Computed values

Within ωB97X-D3(BJ), the gas-phase proton-transfer reaction HfF4 + PH3 → Hf(PH2)F3 + HF is found to have a Hf-P distance (new bond in the first product) of 2.57 Å, a Hf-P Mayer bond order (new bond in the first product) of 1.04, a Hirshfeld charge on the Hf in the first product of 0.90 e, a H-F distance (new bond in the second product) of 0.93 Å and a H-F Mayer bond order (new bond in the second product) of 0.97.